Relaxed structures from a DFT study of cyclo[CCCH2CH2CCCH2CH2] adsorbed on Ir(100)

They can include metastable forms and reference structures, such as a clean host or a free molecule. Learned potentials proposed many of the starting structures, and made any amorphous part.

A slab (C8H8Ir80), relaxed in rev-vdW-DF2 with the first 48 atoms held:
96
Lattice="10.9144 0 0 0 10.9144 0 0 0 25" pbc="T T F"
Ir 0 0 6
Ir 2.729 0 6
Ir 5.457 0 6
Ir 8.186 0 6
Ir 0 2.729 6
Ir 2.729 2.729 6
Ir 5.457 2.729 6
Ir 8.186 2.729 6
Ir 0 5.457 6
Ir 2.729 5.457 6
Ir 5.457 5.457 6
Ir 8.186 5.457 6
Ir 0 8.186 6
Ir 2.729 8.186 6
Ir 5.457 8.186 6
Ir 8.186 8.186 6
Ir 1.364 1.364 7.929
Ir 4.093 1.364 7.929
Ir 6.822 1.364 7.929
Ir 9.55 1.364 7.929
Ir 1.364 4.093 7.929
Ir 4.093 4.093 7.929
Ir 6.822 4.093 7.929
Ir 9.55 4.093 7.929
Ir 1.364 6.822 7.929
Ir 4.093 6.822 7.929
Ir 6.822 6.822 7.929
Ir 9.55 6.822 7.929
Ir 1.364 9.55 7.929
Ir 4.093 9.55 7.929
Ir 6.822 9.55 7.929
Ir 9.55 9.55 7.929
Ir 0 0 9.859
Ir 2.729 0 9.859
Ir 5.457 0 9.859
Ir 8.186 0 9.859
Ir 0 2.729 9.859
Ir 2.729 2.729 9.859
Ir 5.457 2.729 9.859
Ir 8.186 2.729 9.859
Ir 0 5.457 9.859
Ir 2.729 5.457 9.859
Ir 5.457 5.457 9.859
Ir 8.186 5.457 9.859
Ir 0 8.186 9.859
Ir 2.729 8.186 9.859
Ir 5.457 8.186 9.859
Ir 8.186 8.186 9.859
Ir 1.361 1.369 11.805
Ir 4.095 1.367 11.802
Ir 6.823 1.365 11.82
Ir 9.547 1.362 11.816
Ir 1.366 4.098 11.819
Ir 4.094 4.097 11.822
Ir 6.812 4.084 11.82
Ir 9.553 4.091 11.819
Ir 1.363 6.817 11.822
Ir 4.091 6.816 11.819
Ir 6.819 6.823 11.819
Ir 9.559 6.83 11.82
Ir 1.362 9.547 11.802
Ir 4.097 9.546 11.805
Ir 9.548 9.55 11.82
Ir 6.825 9.553 11.816
Ir 2.729 0 13.627
Ir 5.451 0.016 13.632
Ir 8.186 0 13.642
Ir 0.049 2.679 13.642
Ir 2.744 2.722 13.633
Ir 5.442 2.714 13.638
Ir 2.729 5.457 13.645
Ir 0.015 8.201 13.638
Ir 2.714 8.192 13.633
Ir 5.408 8.235 13.642
Ir 0.006 10.899 13.632
Ir 8.227 2.712 13.706
Ir 0.012 5.417 13.717
Ir 5.446 5.497 13.717
Ir 8.145 8.203 13.706
Ir 8.186 5.457 13.789
C 8.657 3.954 15.281
C 9.675 4.973 15.291
C 6.696 5.942 15.291
C 7.714 6.96 15.281
H 7.149 2.881 16.372
H 9.223 8.034 16.372
C 7.676 3.841 16.452
H 5.609 4.545 16.519
C 6.611 4.994 16.492
C 9.76 5.92 16.492
H 10.762 6.369 16.519
C 8.696 7.073 16.452
H 8.242 3.813 17.398
H 9.649 5.334 17.419
H 6.722 5.58 17.419
H 8.13 7.101 17.398

A slab (C8H8Ir80), relaxed in rev-vdW-DF2 with the first 48 atoms held:
96
Lattice="10.9144 0 0 0 10.9144 0 0 0 25" pbc="T T F"
Ir 0 0 6
Ir 2.729 0 6
Ir 5.457 0 6
Ir 8.186 0 6
Ir 0 2.729 6
Ir 2.729 2.729 6
Ir 5.457 2.729 6
Ir 8.186 2.729 6
Ir 0 5.457 6
Ir 2.729 5.457 6
Ir 5.457 5.457 6
Ir 8.186 5.457 6
Ir 0 8.186 6
Ir 2.729 8.186 6
Ir 5.457 8.186 6
Ir 8.186 8.186 6
Ir 1.364 1.364 7.929
Ir 4.093 1.364 7.929
Ir 6.822 1.364 7.929
Ir 9.55 1.364 7.929
Ir 1.364 4.093 7.929
Ir 4.093 4.093 7.929
Ir 6.822 4.093 7.929
Ir 9.55 4.093 7.929
Ir 1.364 6.822 7.929
Ir 4.093 6.822 7.929
Ir 6.822 6.822 7.929
Ir 9.55 6.822 7.929
Ir 1.364 9.55 7.929
Ir 4.093 9.55 7.929
Ir 6.822 9.55 7.929
Ir 9.55 9.55 7.929
Ir 0 0 9.859
Ir 2.729 0 9.859
Ir 5.457 0 9.859
Ir 8.186 0 9.859
Ir 0 2.729 9.859
Ir 2.729 2.729 9.859
Ir 5.457 2.729 9.859
Ir 8.186 2.729 9.859
Ir 0 5.457 9.859
Ir 2.729 5.457 9.859
Ir 5.457 5.457 9.859
Ir 8.186 5.457 9.859
Ir 0 8.186 9.859
Ir 2.729 8.186 9.859
Ir 5.457 8.186 9.859
Ir 8.186 8.186 9.859
Ir 1.381 1.355 11.807
Ir 4.097 1.371 11.835
Ir 6.817 1.371 11.835
Ir 9.533 1.355 11.807
Ir 1.385 4.093 11.794
Ir 4.095 4.093 11.847
Ir 6.82 4.093 11.847
Ir 9.53 4.093 11.794
Ir 1.382 6.831 11.807
Ir 4.097 6.814 11.835
Ir 6.817 6.815 11.835
Ir 9.533 6.831 11.807
Ir 1.372 9.55 11.806
Ir 4.097 9.55 11.812
Ir 6.817 9.55 11.812
Ir 9.542 9.55 11.806
Ir 0 8.2 13.621
Ir 2.727 8.199 13.641
Ir 5.457 8.191 13.643
Ir 8.188 8.198 13.641
Ir 0 10.901 13.621
Ir 2.727 10.902 13.641
Ir 5.457 10.909 13.643
Ir 8.188 10.902 13.641
Ir 0 2.737 13.651
Ir 2.699 2.723 13.736
Ir 5.457 2.722 13.665
Ir 8.216 2.723 13.736
Ir 0 5.449 13.65
Ir 2.698 5.462 13.736
Ir 5.457 5.464 13.665
Ir 8.216 5.462 13.736
C 1.317 3.361 15.209
C 9.597 3.361 15.209
C 1.318 4.825 15.209
C 9.597 4.825 15.209
H 1.144 1.562 16.384
H 9.77 1.562 16.386
C 0.799 2.603 16.428
C 10.116 2.604 16.428
C 0.799 5.584 16.427
C 10.116 5.583 16.427
H 1.144 6.625 16.382
H 9.77 6.624 16.384
H 1.183 3.042 17.363
H 9.732 3.044 17.363
H 1.184 5.145 17.363
H 9.732 5.143 17.363
